compound, symmetry, theory, result
Na6ZrO5, #107, r²SCAN, in-plane (ab) hole effective mass 3.1 m₀; m_h* (∥ c) 9.3 m₀
NaTlTeF6, #163, r²SCAN, in-plane (ab) hole effective mass 1.7 m₀; m_h* (∥ c) 1.0 m₀
Ca2(PO4)Cl, Pbcm, r²SCAN, hole mass along the b-axis 0.86 m₀; m_h* (∥ c) 8.8 m₀; hole effective mass along the a axis 18 m₀
CsVS3, #2, r²SCAN+rVV10, hole effective mass along the a axis 0.82 m₀; hole effective mass m_h* at 13° from [001] 8.7 m₀; hole mass 13° off the (010) normal 39 m₀